We ran HSE06 on Cd₇Pt (space group Fm-3m, No. 225) and found that its theoretical energy band gap is 0.00 eV.